Computed values

[GGA-PBEsol] MnFeCo2 (P2/m), (010) biaxial strain, ε = -1.2%: atomic volume = 10.8 Å3/atom
[r²SCAN] Pb2ZrTaO6 (P4/mmm), (001) biaxial strain, ε = -0.75%: atomic volume = 13.8 Å3/atom